Computed values

Compound	Space group	System	Method	Remark	Result
MnAsPO6	P312	-	LDA+U	-	magnetic moment 0.56 μB/atom
BiSbSe2Te	-	neutral Bi-on-Te antisite (Bi_Te) (next to 4 Bi and 2 Sb) in a sheet, 20-atom cell	PBE0@PBE	doubtful	calculated widest gap in the density of states around EF 1.101 eV
ordered Zr0.5Ti0.5O2	I-4m2, #119	(100) facet, 3.9 Å film	DFT-PBEsol	-	E_surf 0.67 J/m2
MoTe2	P21/m	In substituting for Mo (site 1 of 2), 25% In	DFT (LDA)	-	density of states within about 0.4 eV of the Fermi energy 0.503 states/eV per atom